formula; symmetry; system; theory; remark; result; experiment
intermetallic ScZr4Ni5Sn5; #160; neutral Zr monovacancy (site 4 of 4), 45-atom simulation cell; DFT-r2SCAN; -; "average outward breathing displacement of the defect's nearest neighbours -0.047 Å; largest displacement of a host atom 0.056 Å"; -
yttrium copper silver selenide (Y4CuAg3Se8); #156; -; DFT-HSE06; -; ΔHf -1.45 eV/atom; -
ZrTeSe4; #10; -; SCAN+rVV10; -; median energy of optical transitions 2.666 eV; -
ordered Mg0.2Zn0.8Se; #82; -; PET-OMat-S (machine-learned potential); without LO-TO splitting; highest optical phonon frequency at Γ 277 cm⁻¹; -
intermetallic BaPt4In; #216; neutral He interstitial, 24-atom simulation cell; DFT-PBEsol; -; density of electronic states g(E) within roughly 0.4 eV on either side of the Fermi level 0.380 states/eV per atom; -
KCd2F5; Immm; (100) surface, 5.2 Å film; DFT-HSE06; -; surface energy γ 0.52 J/m²; -
copper molybdenum chloride (Cu2MoCl6); #148; 2D sheet, 2 ML; PBEsol+DMFT; -; "largest long-lived d-shell local moment in the paramagnetic state 2.170 μB; largest instantaneous d-shell magnetic moment 2.591 μB"; -
intermetallic Mg3La3Ir2Au; #189; (10-10) surface, film 19.6 angstroms in thickness; vdW-DF-cx; -; workfunction 1.74 eV; -
yttrium platinum telluride (Y2PtTe); -; (11-20)-oriented film, ≈12-Å-thick layer with the outermost Pt substituted by Pd, indices in the ordered crystal's lattice basis; DFT-HSE06; -; calculated Eg 0.00 eV; -
dilanthanum triselenide; #167; -; DFT-HSE06; -; "calculated largest energy gap near the Fermi level 3.160 eV; calculated energy gap between occupied and unoccupied states 3.160 eV"; La2Se3 (I-43d): band gap = 2.3 eV
intermetallic SrMgAl4; #191; (10-10) surface, film 12.0 angstroms in thickness; DFT-HSE06; doubtful: it includes the strain energy of another functional's geometry; surface energy γ 1.01 J/m²; -
intermetallic Ba2RhNi; #160; (11-20) surface, film 4.2 angstroms in thickness; HISS; -; calculated Eg 0.00 eV; -
lithium cadmium gallium telluride (LiCd2GaTe4); #121; -; TASK; -; mh* (harmonic average over directions) 0.358 m_0; -
hafnium molybdenum arsenide (HfMoAs); #189; (10-10) surface, film 12.2 angstroms in thickness; DFT-HSE06; -; calculated Eg 0.00 eV; -
intermetallic TiNb2Ru6Al3; #71; (001) surface, film 19.4 angstroms in thickness; DFT-HSE06; -; calculated Eg 0.00 eV; -
ditantalum silicide; #140; -; DFT-HSE06; -; density of electronic states g(E) within roughly 0.4 eV on either side of the Fermi level 0.433 states/eV per atom; -